DFT (r2SCAN) run on AuNi2Ba2 in Immm finished: average Bader volume of Ba = 26.8 Å3, average Bader volume of Ni = 20.3 Å3, average Bader volume of Au = 28.1 Å3
DFT (r2SCAN) run on ordered Ba0.5Sr0.5MgF4 in I-4 finished: average Bader volume of Ba = 22.9 Å3, average Bader volume of Sr = 16.4 Å3, average Bader volume of Mg = 5.1 Å3, average Bader volume of F = 16.7 Å3
DFT (r2SCAN) run on Sn6Ag3Sr2 in P-62m finished: average Bader volume of Sr = 21.6 Å3, average Bader volume of Ag = 25.8 Å3, average Bader volume of Sn = 30.0 Å3
DFT (r2SCAN) run on RhRuP in Pnma finished: average Bader volume of Ru = 13.5 Å3, average Bader volume of Rh = 14.5 Å3, average Bader volume of P = 11.8 Å3
DFT (r2SCAN) run on Ir2Rh3V4 in C2/m finished: average Bader volume of V = 9.5 Å3, average Bader volume of Rh = 15.9 Å3, average Bader volume of Ir = 18.5 Å3
DFT (r2SCAN) run on Al3Mo2Ti4 in C2/m finished: average Bader volume of Ti = 12.2 Å3, average Bader volume of Mo = 23.4 Å3, average Bader volume of Al = 16.0 Å3
DFT (r2SCAN) run on GaIn2AgBa in I4mm finished: average Bader volume of Ba = 27.8 Å3, average Bader volume of Ag = 25.7 Å3, average Bader volume of In = 26.4 Å3, average Bader volume of Ga = 24.3 Å3
DFT (r2SCAN) run on Sc5NbC4 in C2/m finished: average Bader volume of Sc = 12.3 Å3, average Bader volume of Nb = 11.6 Å3, average Bader volume of C = 16.4 Å3
r²SCAN+rVV10 run on C4H5O3F3 in P-1 finished: average Bader volume of C = 5.7 Å3, average Bader volume of H = 4.4 Å3, average Bader volume of O = 16.4 Å3, average Bader volume of F = 14.7 Å3
DFT (r2SCAN) run on Au3Ca2Sb in Pmm2 finished: average Bader volume of Ca = 13.7 Å3, average Bader volume of Au = 27.4 Å3, average Bader volume of Sb = 30.0 Å3
r²SCAN+rVV10 run on TaO2At in Cmcm finished: average Bader volume of Ta = 10.2 Å3, average Bader volume of O = 13.2 Å3, average Bader volume of At = 42.4 Å3
DFT (r2SCAN) run on ZnPt2Ti in Pmmn finished: average Bader volume of Ti = 9.1 Å3, average Bader volume of Pt = 19.4 Å3, average Bader volume of Zn = 11.0 Å3
DFT (r2SCAN) run on Sc3SbS in C2/c finished: average Bader volume of Sc = 15.3 Å3, average Bader volume of Sb = 39.3 Å3, average Bader volume of S = 24.2 Å3
DFT (r2SCAN) run on Ga3Au4MgBa2 in P-4m2 finished: average Bader volume of Ba = 26.0 Å3, average Bader volume of Mg = 7.6 Å3, average Bader volume of Au = 29.9 Å3, average Bader volume of Ga = 18.0 Å3
r²SCAN+rVV10 run on Zn2PbRb2Se4 in C2/m finished: average Bader volume of Rb = 28.8 Å3, average Bader volume of Pb = 24.9 Å3, average Bader volume of Zn = 14.5 Å3, average Bader volume of Se = 36.0 Å3
DFT (r2SCAN) run on IrRu4Ni in Amm2 finished: average Bader volume of Ni = 10.6 Å3, average Bader volume of Ru = 13.4 Å3, average Bader volume of Ir = 14.9 Å3
DFT (r2SCAN) run on UGeSe in I4/mmm finished: average Bader volume of U = 20.5 Å3, average Bader volume of Ge = 21.5 Å3, average Bader volume of Se = 25.8 Å3
r²SCAN+U run on PtNiNa2O4 in P2/m finished: average Bader volume of Na = 7.5 Å3, average Bader volume of Ni = 9.2 Å3, average Bader volume of Pt = 12.9 Å3, average Bader volume of O = 12.2 Å3
DFT (r2SCAN) run on Zn2Cu3Nb in P4/mmm finished: average Bader volume of Nb = 15.0 Å3, average Bader volume of Cu = 13.3 Å3, average Bader volume of Zn = 12.3 Å3
DFT (r2SCAN) run on Y7AgS5 in Cmcm finished: average Bader volume of Ag = 40.3 Å3, average Bader volume of Y = 17.3 Å3, average Bader volume of S = 27.1 Å3
DFT (r2SCAN) run on Sr2CmO4 in Pbam finished: average Bader volume of Sr = 16.9 Å3, ⟨V_Bader⟩(Cm) = 16.1 Å3, average Bader volume of O = 15.7 Å3
DFT (r2SCAN) run on RhGaMgO4 in P4122 finished: average Bader volume of Mg = 5.4 Å3, average Bader volume of Ga = 6.9 Å3, average Bader volume of Rh = 11.8 Å3, average Bader volume of O = 12.8 Å3
r²SCAN+rVV10 run on Zn2AlSbO12H12 in P-3 finished: average Bader volume of Zn = 9.4 Å3, average Bader volume of Al = 3.2 Å3, average Bader volume of Sb = 8.8 Å3, average Bader volume of O = 15.4 Å3, average Bader volume of H = 1.8 Å3
DFT (r2SCAN) run on Zn7Ni4La3 in C2/m finished: average Bader volume of La = 21.3 Å3, average Bader volume of Ni = 16.9 Å3, average Bader volume of Zn = 16.2 Å3